DFT results

When BaMnP2Se8 (space group P-3) is calculated with r2SCAN+rVV10, the D(EF) is 0.082 per eV per atom.
When YIn (space group Cmcm) is calculated with r²SCAN, the D(EF) is 0.62 per eV per atom.